Within PBE0-D3(BJ), gaseous Hf(NHtBu)(NMe2)3 is found to have a dipole moment of 0.28 D, a HOMO energy level of -5.72 eV, a calculated ε_LUMO − ε_HOMO of 5.40 eV, a zero-point energy (ZPE) of 1000.3 kJ/mol, a S° at T = 298 K of 672 J/(mol K) and a harmonic frequency of the mode with the highest IR intensity of 2960 cm-1. the Σ37 (743)[-111] symmetric tilt grain boundary in bcc Ta was studied in RPBE (remark: the same calculation in r2SCAN missed its lab check; may depend on the cell's size), where its specific grain boundary energy equals 0.803 J/m². Within rev-vdW-DF2, an R-type WSi2N4 bilayer with AbBcBbA BcCaCcB stacking (sites lettered from the bottom, anions in capitals, doped by two symmetric gates, carriers at 300 K, atoms held fixed) (remark: not checked against measurements) is found to have a carrier density in layer 1 from the bottom normalized to the total of 3×10¹³ holes/cm² of 0.60, a carrier density in layer 2 from the bottom normalized to the total of 3×10¹³ holes/cm² of 0.40, a carrier density in layer 1 from the bottom normalized to the total of 1×10¹³ holes/cm² of 0.74, a carrier density in layer 2 from the bottom normalized to the total of 1×10¹³ holes/cm² of 0.26, a carrier density in layer 1 from the bottom normalized to the total of 0.3×10¹³ holes/cm² of 0.87 and a carrier density in layer 2 from the bottom normalized to the total of 0.3×10¹³ holes/cm² of 0.13. the gas-phase reaction MoO2Br2 + cyclo[CH2SiH2CH2SiH2] → MoO2(CH2SiH2CH2SiH2Br)Br (second reactant: a molecular model of a carbosilane ring of two Si; surface modeled: a low-k organosilicate) was studied in transition-state theory with Eckart tunneling on r²SCAN-D4//ωB97X-D3(BJ) (remark: not checked against measurements), where its log10 k_HPL at 100 °C (k in cm³/molecule/s) equals -34.2, its log10 k_HPL at 200 °C (k in cm³/molecule/s) equals -30.2, its log10 k_HPL at 300 °C (k in cm³/molecule/s) equals -27.6 and its log10 k_HPL at 400 °C (k in cm³/molecule/s) equals -25.7. Within PBEsol (partly with r²SCAN force constants) + T-matrix and Boltzmann transport, a vacancy on O's site in ZnInGaO4 (space group R3m) (ordered model, (3 Ga + 1 Zn)-coordinated O site, neutral, 1e20 defects/cm³, averaged over directions) (remark: the same calculation in r2SCAN missed its lab check; the real, disordered material conducts heat much less well; a lower structure may have been missed; this charge state may not be the stable one) is found to have a lattice thermal conductivity at 300 K with a boundary scattering length of 20 nm of 4.77 W/m-K, a lattice thermal conductivity at 300 K with a boundary scattering length of 100 nm of 8.10 W/m-K and a lattice thermal conductivity at 300 K with a boundary scattering length of 1000 nm of 13.7 W/m-K. Within DFT-r2SCAN, the H_{i} defect in Zr (space group No. 194) (another low site, H next to 6 Zr, 2.27 Å from the nearest ideal Zr site) (remark: not checked against measurements) is found to have a ΔE without ZPE vs. the lowest-energy r2SCAN site (H next to 4 Zr) of 0.07 eV. Within DFT-r2SCAN, an In atom (neighbours O at 2.12, 2.12, 2.13 and 2.18 Å; H at 1.80 Å; nearest metal Ga at 3.12 Å; 1.8 Å from the defect) at interstitial H (charge -1; as H on metal; nearest metals In at 1.8 Å, In at 2.0 Å, Ga at 2.8 Å, In at 3.0 Å and Ga at 3.1 Å) in amorphous In-Ga mixed oxide with a molar In-to-Ga ratio of 3:1 (remark: not checked against measurements; a learned potential made the glass; usually not the lowest form at this charge; without the cell's charged background, about 0.2 eV higher per unit of positive charge; with the core hole its sign may differ) is found to have an initial-state In 1s core-level binding energy shift relative to the In average in the defect-free film of 0.03 eV and an In 1s BE shift (initial state only, same atom, defective minus pristine) of -0.51 eV. Within r²SCAN+rVV10, polar orthorhombic (Pca21) Hf0.5Zr0.5O2 with La on 6.25% of the cation sites, Ge on 3.12% of the cation sites and compensating vacancies on 1.56% of the O sites (stress-free, one quasi-random Zr15Hf14La2GeO63 cell, uniform polarization reversal with oxygen crossing the cation planes, through Pbcm) is found to have a cell volume per cation at the saddle point of 33.69 Å^3 and a calculated Eg (at the transition state) of 4.06 eV. Within LAK on r²SCAN geometries, a Zn atom (bonded to 4 O; 2.90 Å from the defect) at interstitial H (charge -1; as H on metal; nearest metals Zn at 1.6 Å, Zn at 1.9 Å, Zn at 2.4 Å, Zn at 2.4 Å and Zn at 2.9 Å) in amorphous In-Zn mixed oxide with a molar In-to-Zn ratio of 1:5 (remark: such values missed their lab check; a learned potential made the glass; usually not the lowest form at this charge) is found to have a ⁶⁷Zn C_Q of -17.5 MHz. the gas-phase reaction ScCp3 → ScCp2 + Cp was studied in ωB97M-V//PBE0-D3(BJ) (remark: not checked against measurements), where its enthalpy change for the reaction at 298 K equals 296.9 kJ/mol. Within r²SCAN+rVV10 + SOC, substitutional defect Cl_Bi in an unsupported BiOCl sheet one monolayer thick (remark: such values missed their lab check) is found to have a (2+/0) CTL above the VBM of 0.23 eV, a (2+/0) CTL below the CBM of 2.61 eV and an absolute (+2/0) transition level (vacuum level = 0) of -7.50 eV. [Ag(NH3)3]+ in aqueous media (distorted T-shaped, singlet) was studied in ωB97M-V/SMD//B3LYP-D4 with no outer waters, where its lowest Wiberg bond order from Ag to ammonia equals 0.10 and its highest Wiberg bond order from Ag to ammonia equals 0.24. Within DFT-HSE06, the Ce_{Mo} defect in 2H-MoS2 (space group No. 194) (remark: not checked against measurements) is found to have a lowest thermodynamically stable charge state of -2 e. Within RPBE, the jump of one host Ru atom into a neighboring Ru vacancy in Ru2Si (space group Pnma) (2.73 Å jump with fractional vector 0.15, 0, -0.35, from the 4c Ru site whose nearest neighbor is Si at 2.45 Å to the 4c Ru site whose nearest neighbor is Si at 2.44 Å) (remark: not checked against measurements) is found to have a migration barrier of 1.99 eV and a saddle-point energy relative to the final state of the forward jump of 1.81 eV. Within optB88-vdW//rev-vdW-DF2, conversion of adsorbed cyclic C(CHCH3)CHCHCHCH into adsorbed CH3CHC(CH)CHCHCH on CoSi2(111) with Si termination (remark: not checked against measurements) is found to have an energy change of the surface reaction, each species adsorbed on its own of 0.19 eV. Sn on Si's site next to interstitial C in diamond cubic Si (space group Fd-3m) (charge +1, Cs symmetry) was studied in RPBE at r²SCAN's lattice, where its average distance between the defect C and its 3 neighbouring Si atoms in a supercell of 64 lattice sites sampled at a single k-point equals 1.811 Å. an O vacancy near the interface in HfO2/SiO2/Si(001) (0.3 Å into the Si from interface 1, the upper (001) face of Si against SiO2, total charge 0, reaction: Si-Si + H2 → Si-H + H-Si) was studied in DFT-r2SCAN (remark: one path at one site in one model; only H's modes are counted; not checked against measurements), where its change in forward barrier height due to zero-point energy, for hydrogen equals -0.041 eV, its zero-point vibrational energy (ZPVE) correction to the forward barrier height, deuterium case equals -0.029 eV, its zero-point energy correction to the reverse barrier for hydrogen equals -0.092 eV, its ΔZPE of the reverse barrier with deuterium equals -0.065 eV, its zero-point vibrational energy (ZPVE) correction to the energy of reaction, with H equals 0.051 eV and its ΔZPE of reaction for D equals 0.036 eV. the reaction Mo(N(CH3)2)4* → Mo(CH3NCH2)(N(CH3)2)3* + H* on Mo(110) precovered with 4.6 H per nm² (1.75 nm² cell) was studied in harmonic transition-state theory on RPBE//rev-vdW-DF2 (remark: may be too fast, as any rise to the separated fragments isn't counted), where its log10 of the rate constant of the forward reaction in s⁻¹ at 200 °C equals 9.2, its log10 of the rate constant of the forward reaction in s⁻¹ at 300 °C equals 9.8, its log10 of the rate constant of the forward reaction in s⁻¹ at 400 °C equals 10.2 and its log10 of the reactive sticking coefficient at 300 °C, neglecting site blocking by the layer equals -7.8. Within CCSD(T)//PBE0-D3(BJ), the gas-phase reaction MoCl3(NMe2)2 → MoCl3(NMe2) + NMe2 (remark: not checked against measurements) is found to have a bond dissociation enthalpy (BDE) at 298 K of 211.8 kJ/mol. the reaction Mo((CH3)3CNH)((CH3)3CN)(NH)* → Mo((CH3)3CN)2(NH)* + H* on Mo/N-terminated β-Mo2N(001) was studied in optB88-vdW//rev-vdW-DF2 (remark: the same calculation in rev-vdW-DF2 missed its lab check), where its activation energy from the adsorbed reactant equals 1.07 eV. The reaction Hf(HCOO)* + 3 F* → Hf vacancy + HfF3(HCOO)(g) at a top Hf atom (originally bonded to already come out onto the surface, 6.3 Å from its site, and has 6 F) on F-covered monoclinic HfO2(-111), 18.3 F atoms/nm² (in a rebuilt form of the surface, 1.31 nm² cell) was studied in ωB97M-V//r²SCAN+rVV10 (remark: not checked against measurements; the surface has many rebuilt forms, and lower ones may exist; the surface is metastable, as it has a lower form), where its E_des(etch product) equals 3.21 eV. Within HISS + transition-state theory with a kT/h prefactor, a Ga dangling bond (backed by two As and one O) near the interface of Al2O3 on Ga-terminated GaAs(001) (0.8 Å into the GaAs from interface 1, the upper cation-terminated (001) face of GaAs against Al2O3, total charge 0, reaction: Ga• + HF → Ga-F + H) (remark: one path at one site in one model; the released atom ends up bonded, not free; an end point may not be fully relaxed; not checked against measurements) is found to have a log10 of the ZPE-corrected reverse rate constant in s⁻¹ at 125 °C of -0.8 and a log10 of the ZPE-corrected reverse rate constant in s⁻¹ at 400 °C of 5.0. aqueous [Ga(C5H7O2)(OH)(H2O)3]⁺ (octahedral, singlet, ligand bound by 2 carbonyl O; ligand, in any protonation state: acetylacetonate) was studied in B3LYP-D4/C-PCM with no outer waters, where its max. harmonic vib. freq. equals 3818 cm-1. the second intermediate in the aqueous cleavage of the Ga-O bond of Ga(OH)2(H2O)-OSi(OH)3 (a cluster model of a silicate of Ga) by HF with H3O⁺ (3 further explicit waters, etchant at 1 mol/L, its parts already together, a path on which the metal first binds the new group; at this point: with the bond whole and a new group other than water on the metal) was studied in B3LYP-D4/C-PCM, where its Ga-O bond distance (bond to the leaving group) equals 2.107 Å, its Ga-F bond length (entering group) equals 1.855 Å and its angle subtended at the central atom by the added group and the leaving group equals 170 degrees.